LuNi5 (P6/mmm) by r²SCAN+SOC => orbital moments (spins along c, Lu) -0.009 μB, orbital moments (spins along a, Lu) -0.009 μB